Calculated properties

quadruple perovskite YCu3Cr4O12 (element: O, hole: whole) was studied in r²SCAN+U, with a whole hole, where its r2SCAN+U O K-edge XANES first-peak cross-section equals 0.27 Mb.